Calculated properties

Y₄BiAsTe₂ in P2/m, #10, neutral arsenic vacancy defect, 32-site supercell; DFT-r2SCAN; density of states N(E) averaged over approximately EF ± 0.4 eV 0.444 states/eV per atom
LaYAuZn in F4̄3m, #216, neutral antisite gold on the zinc sublattice, 32-atom supercell, referenced to the pure elements; DFT-HSE06 (remark: doubtful: it includes the strain energy of another functional's geometry); E_form -1.1 eV
Ca2Zn3Al in P63/mmc, Au substituting for Zn, 1 in 18; DFT-r2SCAN; energy of substitution -1.0 eV
Ba₂CuO₃ in Immm, #71, oxygen-site nitrogen (next to 2 Cu), 1 out of 15; DFT (LDA) (remark: doubtful: it includes the strain energy of another functional's geometry); energy of substitution 4.2 eV
HfCoNiGa in F4̄3m, #216, gallium-site aluminum, 1 out of 8; DFT-r2SCAN; unit cell dimension a 6.045 angstrom; average nearest-neighbor distance at the 8-coordinate dopant site 2.603 angstrom; ΔV_atom/V_atom 0.113 %
Zn4SSePo2 in I-42m; PET-MAD-S 1.6 (machine-learned potential); bulk modulus K 52 GPa
ordered In₀.₈₇₅Ga₀.₁₂₅P₀.₇₅As₀.₂₅ in Pm, #6, neutral indium vacancy defect (site 7 of 7), 32-site supercell; AM05; calculated largest energy gap near the Fermi level 0.280 eV; calculated electronic gap between occupied and empty levels 0.000 eV
Na₂LiRhH₆ in Fm3̄m, #225; DFT-r2SCAN; E_f -0.4 eV atom⁻¹